Calculated properties

formula; system; theory; remark; total-energy difference (strained minus stress-free cell) [meV per formula unit]; in-plane stress (σxx + σyy)/2 (tensile positive) [GPa]
perovskite-type SrTiO3 in which barium replaces 4 of the strontium atoms in 8 formula units; one quasi-random cell, (110) film at -2% biaxial strain, space group Ama2; LDA; "not checked against measurements; for one orientation of the dopants"; 57.3; -8.3